Formula  Space group  Case  Method  Result
Cs2SnO2Se  Cmcm  -  DFT-HSE06  calculated least direct gap 3.16 eV
TlPd2Te3  P-3m1  -  DFT-r2SCAN  volume 27.4 Å³/atom
Ti2ZnN MAX phase  -  compare: structure  PBEsol against the same structure  energy in PBEsol above the lower structure in its try's report 42 meV per atom
Cs3TiF7  P4/mbm  -  DFT-r2SCAN  density 4.31 g/cm³; energy above competing phases -4 meV/atom; cohesive energy 4.60 eV/atom
calcite-type CrBO3  -  -  DFT-r2SCAN  density 4.25 g/cm³; energy above competing phases -35 meV/atom; cohesive energy 6.16 eV/atom
CsLiZnS2  I-4m2  -  DD-RSH-CAM with spin-orbit coupling  calculated excess of the least direct gap over the band gap by DD-RSH-CAM 0.00 eV
SnBr4  P21/c  -  DFT-HSE06  calculated band gap 3.65 eV
Sc2O3  R-3c  -  DFT-PBE  net magnetic moment 0.00 μB/atom
CoFeO2  P21/m  -  DFT-r2SCAN  formation energy -1.17 eV/atom
CuNi2O3  P3121  -  DFT-r2SCAN  formation energy -1.00 eV/atom
YFe2Si2  I4/mmm  -  DFT-r2SCAN  volume 15.6 Å³/atom
W2MoSi6  C2/m  -  DFT-PBE  density 8.55 g/cm³; energy above competing phases -1 meV/atom; cohesive energy 6.00 eV/atom; states at Fermi level 0.08 per eV per atom